At the HSE06 level, a substitutional Br impurity at the O site (Br_O) in monoclinic HfO2 (3-fold Hf-coordinated O site, mean distance 2.08 Å, total magnetic moment 0 μB for q = +3 and 1 μB for q = +2) (remark: it has rearranged away from the named sites; a lower electronic state was found; one charge is never the lowest (negative U); such energies were too low in their lab check) shows a vertical transition energy for radiative electron capture, initial charge state +3 of 1.59 eV.